DFT results

Compound  Symmetry  Functional  Remark  Result
PtSSe/GaS vdW heterojunction  -  HSE06 with r²SCAN's spin-orbit shift  -  calculated lower sheet's gap 3.30 eV; calculated upper sheet's gap 2.11 eV
film of hexagonal Zr(0001) on cubic Li3Sb(100), fit 3  -  r²SCAN+rVV10  this method failed a lab check: work of separation  work of separation 1.55 J/m²
cubic NbIr3(100) on tetragonal SrHBr(001)  -  r²SCAN+rVV10 with HSE06 band edges  this method failed a lab check: a barrier's change between two metals on one substrate  electron barrier 2.04 eV; hole barrier 2.74 eV
hexagonal Cr2AlC(0001) on orthorhombic Ca2Si(011)  -  r²SCAN+rVV10 with HSE06 band edges  this method failed a lab check: a barrier's change between two metals on one substrate  electron barrier 0.609 eV; hole barrier 0.0672 eV
hexagonal HfB2(0001) on hexagonal BaNiO3(10-10)  -  r²SCAN+rVV10 with HSE06 band edges  this method failed a lab check: a barrier's change between two metals on one substrate  electron barrier 0.507 eV; hole barrier 2.69 eV
rhombohedral Al2O3(0001) with a cubic CdO(100) overlayer  -  r²SCAN+rVV10 with HSE06 band edges  -  valence offset (film less substrate) 1.71 eV; conduction offset (film less substrate) -5.61 eV
Im-3m Na(111) on R-3m PdCoO2(0001), fit 4  -  r²SCAN+rVV10  -  work of separation 3.71 J/m²; shortest distance across 2.13 Å; contact potential -5.24 eV
film of tetragonal CuInS2(110) on tetragonal Si3Ge(112) [diamond structure (110)]  -  r²SCAN+rVV10  -  work of separation 2.07 J/m²; shortest distance across 2.23 Å; interface dipole -0.180 eV
cubic Pt(110) on hexagonal YSF(10-10)  -  r²SCAN+rVV10 with HSE06 band edges  this method failed a lab check: a barrier's change between two metals on one substrate  electron barrier 1.26 eV; hole barrier 2.28 eV
Fm-3m Yb(110) on P42/mnm MgF2(110)  -  r²SCAN+rVV10  this method failed a lab check: work of separation  work of separation 0.742 J/m²
film of orthorhombic Cu3Ge(001) on tetragonal ZrH2(101)  -  r²SCAN+rVV10  -  work of separation 2.03 J/m²; shortest distance across 1.70 Å; contact potential 0.897 eV
film of rhombohedral BaSiF6(11-20) on cubic KBr(100)  -  r²SCAN+rVV10  -  work of separation 0.291 J/m²; shortest distance across 2.66 Å; interface dipole 0.294 eV
film of tetragonal Hf3Te2(001) on rhombohedral Zr3O(10-11)  -  r²SCAN+rVV10  -  work of separation 1.45 J/m²; shortest distance across 2.70 Å; contact potential 0.856 eV
Fe3Pd4  C2/m  r2SCAN  -  shear modulus 50 GPa; Young's modulus 137 GPa
Fm-3m NdSe(100) on 6H SiC(10-10)  -  r²SCAN+rVV10  this method failed a lab check: work of separation  work of separation 2.49 J/m²
F-43m BeSe(110) on Fm-3m ZrO2(110), fit 3  -  r²SCAN+rVV10 with HSE06 band edges  -  valence offset (film less substrate) 3.32 eV; conduction offset (film less substrate) 1.66 eV
TiO2(110) [P42/mnm] with an orthorhombic Si2N2O(110) overlayer  -  r²SCAN+rVV10 with HSE06 band edges  -  valence offset (film less substrate) 1.27 eV; conduction offset (film less substrate) 4.54 eV
cubic TiCoSb(100) with an orthorhombic CaZrO3(010) overlayer, fit 2  -  r²SCAN+rVV10 with HSE06 band edges  -  valence offset (film less substrate) -2.97 eV; conduction offset (film less substrate) 1.26 eV
film of GaSe(0001) [P63/mmc] on trigonal MgBe2N2(0001)  -  r²SCAN+rVV10  -  work of separation 0.309 J/m²; shortest distance across 3.12 Å; interface dipole -0.0154 eV
film of orthorhombic Cs2P3(100) on cubic InP(110)  -  r²SCAN+rVV10  -  work of separation 0.363 J/m²; shortest distance across 2.61 Å; interface dipole -1.69 eV
film of rhombohedral RbLaSe2(0001) on trigonal Pr2O3(01-11), fit 2  -  r²SCAN+rVV10  -  work of separation 0.184 J/m²; shortest distance across 2.91 Å; interface dipole -0.482 eV
orthorhombic Gd3NbO7(100) with an orthorhombic ZrO2(110) overlayer, fit 2  -  r²SCAN+rVV10 with HSE06 band edges  4f levels left out  valence offset (film less substrate) -0.711 eV; conduction offset (film less substrate) 0.531 eV
film of hexagonal Mo2GaC(0001) on cubic MnS(100)  -  r²SCAN+rVV10  -  shortest distance across 2.52 Å; interface dipole 1.33 eV
Fm-3m Rb2O(100) on Fd-3m Si(111), fit 3  -  r²SCAN+rVV10 with HSE06 band edges  -  valence offset (film less substrate) -0.281 eV; conduction offset (film less substrate) 1.35 eV